Simulation summary

tetragonal double perovskite Sr₂GaSbO₆ by DFT (r2SCAN) -> crystallographic density Dx 6.30 g/cm3, E_hull (compound itself excluded from the hull) -13 meV per atom, E_coh 5.07 eV/atom; vs experiment: density = 6.22 g/cm³ (tetragonal)